First-principles data

PET-MAD-S 1.6 (machine-learned potential) run on Rb2PbCdF6 (P4/mmm, tetragonal) finished: GH = 17.93 GPa, aggregate Young's modulus Y (VRH) = 48.05 GPa, second-order elastic constant C11 = 107.6 GPa, second-order elastic constant C12 = 19.95 GPa, second-order elastic constant C13 = 22.23 GPa, second-order elastic constant C33 = 105.5 GPa